| Compound | System | Functional | Remark | Result |
|---|---|---|---|---|
| SiH2I2 adsorbed on bare α-quartz SiO2(0001), closed by siloxane bridges | coverage 0.70 per nm², intact | RPBE-D3//r2SCAN+rVV10 | not checked against measurements | E_slab+ads − E_slab − E_ads,free -0.36 eV |
| amorphous InGaZnO4 of low density (4.75 g/cm³) | O atom (bonded to 1 In, 1 Ga and 1 Zn; 3.24 Å from the defect) at an O vacancy holding one H (charge -1; as H on metal; the missing O was bonded to 2 In and 1 Ga; nearest metals Ga at 1.8 Å, In at 2.2 Å, Zn at 2.7 Å, Ga at 3.0 Å and In at 3.2 Å) | HSE06 on r2SCAN geometries | such values missed their lab check; a learned potential made the glass; it may ionize in a larger cell; metals trap two of the electrons, and in HSE06 such forms are almost never as stable as charge +1 | ¹⁷O quadrupole coupling C_Q (eQV_zz/h) 3.56 MHz |